formula, symmetry, system, theory, remark, result
Ag, Fm-3m, "free-standing 4.98 nm thick (111) film, 21 atomic layers, 300 K, current along [10-1]", PBEsol + non-self-consistent spin-orbit coupling on rescaled r2SCAN geometries, not checked against measurements, Sharvin conductance per unit width with EF shifted by -0.2 eV 56.6 G₀/nm; Sharvin conductance per unit width with EF shifted by -0.1 eV 57.0 G₀/nm; Sharvin conductance per unit width with EF shifted by +0.1 eV 58.0 G₀/nm; Sharvin conductance per unit width with EF shifted by +0.2 eV 58.4 G₀/nm
2×2 adatom structure of clean Si(111), -, "reaction SiH4(g) → SiH3* + H* (dissociative adsorption; SiH3 goes to the Si rest atom and H to the Si adatom) at an adatom and the nearest rest atom (bare Si and bare Si), in-plane supercell area 1.54 nm²", r2SCAN+rVV10, -, "ZPE shift of the forward reaction barrier, from the adsorbed state -0.06 eV; ZPE(TS) − ZPE(separated reactants) -0.04 eV; ΔZPE_ads before reaction 0.02 eV; zero-point energy correction to the reaction energy from the separated reactants to the product 0.06 eV"
ethylenediamine-promoted hydrolytic cleavage of the Si–N bond of Si(NH2)2(OH)-NHSiH3 (a cluster representing silicon nitride) in water, -, "associative pathway, 3 additional explicit waters, etchant concentration 1 mol/L", r2SCAN-D4/SMD//B3LYP-D4, this method missed its lab check, "ΔG of the reactant complex vs. separated reactants (25 °C) 6.4 kJ mol⁻¹; G(TS1) − G(separated reactants) for Si–O bond formation with H transfer at 25 °C 44.7 kJ mol⁻¹; ΔG(INT1, adduct) at 25 °C relative to separated reactants 35.9 kJ mol⁻¹; G_rel of the 2nd TS (H transfer, 25 °C, reference: reactants at infinite separation) 47.5 kJ mol⁻¹; Gibbs free energy of the second intermediate (adduct) relative to the separated reactants at 25 °C -4.4 kJ mol⁻¹; Gibbs free energy of TS3 (2 H transfers) relative to the separated reactants at 25 °C 36.6 kJ mol⁻¹"
p-OSG (SiCOH) with 2 CH3 per 3 Si (cell composition Si27C18O45H54), -, one Kr atom, rev-vdW-DF2 on r2SCAN+rVV10 geometries, "not checked against measurements; the glass is a bond-switching model; in some cells what the saddle joins is unconfirmed, or a lower path may be missing, or the top is approximate, as no saddle converged", "median permeation activation energy EP (5 cells, maximum along the most favorable pathway through the glass, measured from the free gas) -0.10 eV; migration barrier from the lowest-energy site to the highest saddle point on the most favorable path through the glass, median across 5 simulation cells 0.15 eV"